DFT results

| crystal | space group | method | result |
|---|---|---|---|
| CsAl2I5Cl2 | Fdd2 | PBE | calculated least direct gap 3.88 eV |
| CaNH | Pnma | r2SCAN | formation energy -0.93 eV/atom |
| SnO | R3c | rev-vdW-DF2 | net magnetic moment 0.00 μB/atom |
| ScTaBe2B2 | P-6m2 | r2SCAN | volume 10.8 Å³/atom |
| KBeBi | P6_3/mmc | HSE06 | calculated least direct gap 1.25 eV |
| SiONH | Pna2_1 | r2SCAN | volume 10.9 Å³/atom |
| Li2LaAlO4 | I-42m | r2SCAN | net magnetic moment 0.00 μB/atom |
| Li2YAgP2 | P3m1 | r2SCAN+rVV10 | volume 16.7 Å³/atom |
| CaIn2As2 | P6_3/mmc | r2SCAN+rVV10 | density 5.27 g/cm³; energy above competing phases -52 meV/atom; cohesive energy 3.50 eV/atom |
| KLiSi2O5 | P2_1 | r2SCAN | density 2.54 g/cm³; energy above competing phases 25 meV/atom; cohesive energy 5.66 eV/atom |
| TiBr2F | P42/mmc | HSE06 | calculated least direct gap 2.74 eV |
| Fe3Ni4As4 | I-42m | r2SCAN | formation energy -0.16 eV/atom |
| Be2AlSi2O7F | P312 | r2SCAN | net magnetic moment 0.00 μB/atom |
| RaBa2TiS5 | I4/mcm | r2SCAN+rVV10 | formation energy -2.21 eV/atom |
| ordered GdGa0.5Al1.5 | R-3m | r2SCAN | formation energy -0.59 eV/atom |
| Eu3Y4Rh4Te5 | R-3m | PBE | volume 27.8 Å³/atom |
| BaNiSn3 | I4mm | PBE | net magnetic moment 0.00 μB/atom |
| TlNiCl3 | P6_3/mmc | r2SCAN+rVV10 | density 5.34 g/cm³; energy above competing phases -15 meV/atom; cohesive energy 3.42 eV/atom |
| YCu2As2 | P-3m1 | the RPA on formation and cohesion (on PBEsol's orbitals) | cohesive energy by the RPA 3.90 eV per atom |
| Cr5Ir2Si | Pmm2 | PBE | bulk modulus 265 GPa |
| Fe2NiBe3 | P63/mmc | r2SCAN | formation energy -0.19 eV/atom |
| Hg2TeI | C2/c | r2SCAN+rVV10 | formation energy -0.20 eV/atom |
| Li3CaF5 | Cmcm | HSE06 | calculated least direct gap 10.42 eV |
| Tl3FeF6 | P2_1/c | r2SCAN+U | formation energy -2.25 eV/atom |